hexagonal close-packed iridium, (0001) facet, 20.0 Å thick film / MEAM (force field) / surface energy 2.75 J/m^2
B2NP (R3m), (11-20) surface, 8.6 Å film / r²SCAN / surface energy 0.46 J/m^2
ordered Hf<sub>0.5</sub>Zr<sub>0.5</sub>O<sub>2</sub> (P2<sub>1</sub>/c), (001) facet, 5.4 Å thick film / vdW-DF2 (remark: doubtful: it includes the strain energy of another functional's geometry) / surface energy 1.40 J/m^2
ordered PdGe<sub>0.5</sub>Si<sub>0.5</sub> (P2<sub>1</sub>), (100) facet, 4.9 Å thick film / PBEsol / surface energy 0.76 J/m^2